First-principles data

wurtzite AlP (space group P63mc) | GGA-PBEsol | elastic Debye temperature: 526.5 K; vs experiment: AlP (F-43m): Debye temperature = 687 K (300 K)
ordered Hf0.5Zr0.5 (space group R-3m) | GGA-PBE | elastic Debye temperature: 233.7 K
GaCu2InO4 (space group P2/m) | GGA-PBE | elastic Debye temperature: 388.3 K
ordered Ga0.5Al0.5Sb (space group R3m) | AM05 | elastic Debye temperature: 273.3 K
AsMnPt (space group F-43m) | GGA-PBEsol | elastic Debye temperature: 174.3 K
AlAs3In2 (space group P3m1) | r²SCAN | elastic Debye temperature: 285.7 K
Ni2RuTa (space group P4/mmm) | GGA-PBE | elastic Debye temperature: 419.0 K
ordered CdW0.5Mo0.5O4 (space group P2) | GGA-PBE | elastic Debye temperature: 263.9 K
hexagonal close-packed Tl | revPBE | elastic Debye temperature: 70.95 K; vs experiment: Debye temperature = 96 K (298 K, calorimetric, room temperature fit)
Al2AsB2P3 (space group Amm2) | PET-OMAD-S+D3(BJ) (machine-learned potential) | elastic Debye temperature: 557.0 K
ordered GaP0.25As0.5Sb0.25 (space group Cm) | GGA-PBEsol (remark: doubtful) | elastic Debye temperature: 320.2 K
TiMoCo2 (space group Fm-3m) | GGA-PBE | elastic Debye temperature: 411.8 K